Simulation summary

Compound; System; Method; Remark; Passivation reaction energy (negative if exothermic) exchanging atoms with O2 molecules and H2 molecules at a Fermi level at mid-gap of Si [eV]; ΔE_pass (from H2O, 1/2 H2 released, EF at Si midgap, negative if exothermic) [eV]
SiO2 on (110) silicon; Si dangling bond (backed by three Si, a centre of the Pb family) with added OH near the interface, at a depth of 0.8 Å in the Si from interface 2; hybrid DFT (HSE06); "one site in one model; the site was built around H, so may be tight; a lower structure may be missing; not checked against measurements"; -3.89; -1.28